Computed values

Crystal, Space group, Case, Functional, Remark, Result
Ti2VB6, P6/mmm, -, r2SCAN, -, D_calc 4.731 g/cm^3; mean NN distance 1.936 Å; unit-cell edge length a 5.216 Å; cell parameter along the c axis 3.151 Å; ⟨d⟩ from the V site to its 12 NNs 2.340 Å
TaTi2C3, P-6m2, -, PBEsol, -, DOS near EF (about ±0.4 eV) 0.512 states/eV per atom
Cu2CdGeTe4, I-42m, at 1 GPa, HSE06, -, calculated band gap Eg 0.78 eV
W2MoSiC4, P3m1, -, RPA@r2SCAN, -, enthalpy of formation 0.43 eV/atom
Cd2MgSSe2, "P3m1, no. 156", -, MVS, -, reciprocal of the direction-averaged inverse hole effective mass 0.638 m_0
Al3CuRu2, "Cmmm, no. 65", -, r2SCAN, -, volume 13.1 Å3/atom
Al5MoNbTi, "P4/mmm, no. 123", -, HSE06, -, DOS near EF (about ±0.2 eV) 0.363 states/eV per atom
VBaN3, "Cmcm, no. 63", P = 8 GPa, PET-MAD-S 1.6 (machine-learned potential), without LO-TO splitting, maximum zone-center phonon frequency (no LO-TO splitting) 1215 1/cm